First-principles data

With LDA, we obtain for a HfZrBiSb(112̄0) slab [No. 164] (d_slab = 6.2 Å) (remark: doubtful: it includes the strain energy of another functional's geometry) a surface energy of 1.4 J/m2. With HSE06, we obtain for a Rb₂NaMnO₄(010) slab [No. 11] (d_slab = 14.9 Å) a surface energy of 0.4 J/m2.